Simulation summary

compound; symmetry; functional; bulk modulus [GPa]
Ga₃Eu; Pm3̄m; r2SCAN; 57
Al₂Pa; P6₃/mmc; r2SCAN; 100
Os₂NbTi; Fm3̄m; PBE; 258
CdZr₈Sc; P2₁/m; r2SCAN; 88